Calculations on the C–As complex (C(As)–As(Ga)) in zinc-blende GaAs (charge +1, C3v symmetry, local vibrational mode: the 2nd highest of 2, mainly a stretch of As-C) with RPBE at r2SCAN's lattice yield a harmonic wavenumber (64-site cell, one k-point) of 493 cm-1.

Calculations on the Sr–Nb complex (Sr(Zr)–Nb(Zr)) in monoclinic ZrO2 (charge -2, spin 1/2, about C1 symmetry, nucleus: Zr with 7 O at 1.99 to 2.31 Å, 3.92 Å from the atom with the most spin) with HSE (remark: not checked against measurements) yield a quadrupole coupling eQVzz/h of ⁹¹Zr of -34.8 MHz and a field-gradient asymmetry η of 0.41.

With HSE06-D3(BJ)//r2SCAN+rVV10, we obtain for the etch step (*Ge)(*GeH)GeF2 → the surface without it + GeF2(g) (GeF2 leaving; once the site has reacted with 1 HF) on Ge(110):H (1 H per top Ge) (lateral cell size: 1.36 nm²) (remark: r2SCAN+rVV10 missed its lab check on barriers) an activation barrier of 1.66 eV and a reverse barrier (from the adsorbed products) of 0.81 eV.

Calculations on an O atom (bonded to 3 Ga; 3.06 Å from the defect) (the lower in coupling of 2 such) at an O vacancy (charge 0; the missing O was bonded to 1 In and 2 Ga; nearest metals In at 1.8 Å, Ga at 1.8 Å, Ga at 3.0 Å, Ga at 3.1 Å and Ga at 3.5 Å) in amorphous In-Ga oxide (In:Ga = 1:5) with r²SCAN (remark: such values missed their lab check; a learned potential made the glass) yield a quadrupole coupling C_Q of ¹⁷O of 4.56 MHz and a field-gradient asymmetry η of 0.74.

Calculations on Na migration by the vacancy mechanism in VN (P-6m2) (on V's site, paired with a vacancy of V, rich limits set by the pure elements or spontaneous vacancies, ignoring other compounds) with PBEsol on r2SCAN geometries (remark: the same calculation in r2SCAN missed its lab check; a structure wasn't relaxed in its final electronic state; diffusion in real samples may be far faster) yield an activation energy of diffusion with equilibrium vacancies (V-rich) of 6.96 eV and an activation energy of diffusion with equilibrium vacancies (N-rich) of 4.20 eV.

With PBEsol at r2SCAN's lattice, we obtain for N on C's site next to interstitial H in 3C-SiC (F-43m) (3C polytype, charge 0, C2v symmetry, local vibrational mode: the 2nd highest of 4) a harmonic wavenumber of 1409 cm-1.

With LAK on r2SCAN geometries, we obtain for bulk InAs (F-43m) in which 3.12% of the indium sites are occupied by hafnium (impurity density 5.6×10²⁰ cm⁻³) (neutral dopant repeated periodically, cell clamped at the dopant-free r2SCAN+rVV10 lattice, SO coupling ignored) (remark: not checked against measurements; dopant states pin the Fermi level, so the carrier count is an estimate) a dopant scattering potential for electrons (rms matrix element times cell volume, between states 0.90 Å⁻¹ apart and 1.27 eV from the band edge) of 130 eV Å³.

Calculations on an ordered monolayer of C6H6O (R-OH → RO* + ½ H2, R = phenyl) on adsorbate-free Ir(111) surface with BEEF-vdW on rev-vdW-DF2 geometries (remark: not checked against measurements; a thicker slab probably binds a little more strongly; a small difference, which magnifies errors) yield a reaction energy per added molecule (on going from 4.49 to 5.24 per nm², negative if favourable) of 1.5 eV.

With GGA-PBEsol, we obtain for diffusion of the Si vacancy along the (112)[1-10] symmetric tilt grain boundary in C11b MoSi2 (remark: not checked against measurements) a migration barrier (along [1-10]) of 1.19 eV, a migration barrier (along [11-1]) of 1.17 eV, a migration barrier in the easiest direction minus the bulk's of 0.58 eV and a migration barrier in the easiest direction minus the bulk's, plus the segregation energy of -0.96 eV.

Calculations on the aqueous cleavage of the Si-O bond of Si(OH)3-OC(O)CH3 (a cluster model of deposited SiO2) by water (helped by H3PO4) (3 additional explicit water molecules, 1 M etchant, associative mechanism) with ωB97M-V/SMD//B3LYP-D4 (remark: this method missed its lab check; the change with temperature is unreliable) yield a Gibbs energy barrier at 80 °C (largest rise from the reactants or any minimum reached first) of 64.3 kJ/mol, a log10 of the Eyring rate per bond in s⁻¹ (80 °C, 1 mol/L of etchant) of 3.4, a Gibbs energy barrier at 160 °C (largest rise from the reactants or any minimum reached first) of 82.8 kJ/mol and a log10 of the Eyring rate per bond in s⁻¹ (160 °C, 1 mol/L of etchant) of 3.0.

Calculations on an O atom (neighbours In at 2.07 Å (which has 5 O), In at 2.13 Å (6 O), In at 2.14 Å (5 O)) in amorphous In-Ga oxide (In:Ga = 3:1) (defect-free, quenched sample 8, 1 eV broadening, energy scale calibrated to ZnO's measured peak) with r2SCAN with half a core hole (remark: not checked against measurements; a learned potential made the glass) yield a peak cross-section of the O K-edge absorption (1st of 4 peaks) of 1.11 Mb, a peak cross-section of the O K-edge absorption (2nd of 4 peaks) of 0.71 Mb, a peak cross-section of the O K-edge absorption (3rd of 4 peaks) of 0.90 Mb and a peak cross-section of the O K-edge absorption (4th of 4 peaks) of 0.51 Mb.

Calculations on randomly placed Nb atoms on Rh sites in Rh (Fm-3m) (defect-to-lattice-site ratio 2.9:100) with GGA-PBEsol yield a root-mean-square displacement of the atoms from their lattice sites of 0.02 Å and a largest principal strain against the perfect crystal at equal volume (in any cell, uncertain by up to 2 points) of 0.1 %.